At the HSE06 level, K4Pt2S3Se in C2 (remark: doubtful: it includes the strain energy of another functional's geometry) shows an energy of mixing from K2PtSe2 and K2PtS2 in the Immm structure of 4.688 meV/atom.